Computed values

fcc Cu, rhodium on a lattice site by r2SCAN (remark: the same calculation in PBEsol missed its lab check) → principal value of the isotropic elastic dipole tensor, P (positive = expansive) 3.1 eV